Computed values

When lanthanum on the aluminum site in ordered Ga₀.₇₅Al₀.₂₅P (P4̄3m, no. 215) (an ordered alloy) is calculated with r2SCAN with HSE06 band edges, the highest stable charge state is 1 e and the lowest thermodynamically stable charge state is 0.00 e.
When GaSb (space group F-43m) doped with Be to 1.1×10²¹ cm⁻³ (6.25% substitution of Ga) (periodic array of neutral dopants, at the undoped r2SCAN+rVV10 lattice, no spin-orbit coupling) is calculated with r2SCAN meta-GGA (remark: not checked against measurements), the doped-to-undoped band velocity ratio at the Fermi surface, corrected for supercell band folding is 0.99, the unfolded spectral weight at the Fermi level is 99 %, the Be contribution to the band at the Fermi level is 1.2 % and the site-projected band weight at the Fermi surface (replaced atom, before doping) is 1.5 %.
When wurtzite GaN with Zn on 25% of the cation sites and Sn on 25% of the cation sites (stress-free, one quasi-random Ga24Zn12Sn12N48 cell, single domain) is calculated with r2SCAN+rVV10 (remark: the gap is narrow, which makes responses unsure), the clamped-ion piezoelectric stress constant e33 is -0.82 C/m², the internal-strain part of the piezoelectric stress constant e33 is 1.85 C/m² and the clamped-ion elastic constant C33 is 405 GPa.
When interstitial Fe in MgZn3Se4 (P-43m) (an ordered alloy) is calculated with r2SCAN with HSE06 band edges (remark: a lower state may be missing; less sure for a partly filled d or f shell; a charge may not be stable; an unsure finite-size correction; the host's gap may be too narrow), the triple donor level (3+/2+) above E_v is 0.08 eV and the triple donor level (3+/2+) below E_c is 2.56 eV.
We ran HSE06 on r2SCAN geometries on BAs (F-43m) with C on 6.25% of the B sites (2.3×10²¹ cm⁻³) (periodic array of neutral dopants, at the undoped r2SCAN lattice, no spin-orbit coupling) (remark: this method missed its lab check) and found that its optical effective mass for the same electron doping modeled by a rigid Fermi-level shift in the undoped host is 0.392 m₀ and its unscreened plasma energy of the undoped host in the rigid-band approximation at the same electron concentration is 2.83 eV.
When gaseous TiCl3(acac) (name: (acetylacetonato)trichlorotitanium) is calculated with G0W0@ωB97X-D3(BJ)//ωB97X-D3(BJ) (remark: not checked against measurements), the IE of occupied level 13, numbered from the top with degenerate levels merged is 14.2 eV, the IE of occupied level 14, numbered from the top with degenerate levels merged is 14.5 eV, the IE of occupied level 15, numbered from the top with degenerate levels merged is 15.2 eV, the IE of occupied level 16, numbered from the top with degenerate levels merged is 15.2 eV, the IE of occupied level 17, numbered from the top with degenerate levels merged is 15.6 eV and the IE of occupied level 18, numbered from the top with degenerate levels merged is 15.8 eV.
When the reaction ZrCp2Cl2(g) + 9/2 SiH2I2(g) → ZrSi2(s) + 2 CpH(g) + 3/2 SiI4(g) + SiCl2(g) + 2 H2(g) + 3 HI(g) is calculated with r2SCAN+rVV10//rev-vdW-DF2 (remark: this method missed its lab check, putting depositions too far uphill), the ZPE-uncorrected reaction energy (electronic energies only) is 5.76 eV, the Δ_rG at 200 °C, p_i = 1 bar for every gas is 3.26 eV, the Δ_rG at 300 °C, p_i = 1 bar for every gas is 2.78 eV and the Δ_rG at 400 °C, p_i = 1 bar for every gas is 2.30 eV.
When aqueous [Pd(CH2N5)(OH)(H2O)2] (square planar, singlet, ligand bound by 1 ring N; ligand, in any protonation state: 5-aminotetrazolate) is calculated with B3LYP-D4/C-PCM with no outer waters, the largest harmonic wavenumber is 3786 cm⁻¹.